| compound | space group | system | functional | closest platinum–oxygen distance, charge state +1 [angstrom] | closest platinum–oxygen distance, charge state 0 [angstrom] |
|---|---|---|---|---|---|
| wurtzite ZnO | P63mc | interstitial Pt | DFT (r2SCAN) | 1.93 | 2.02 |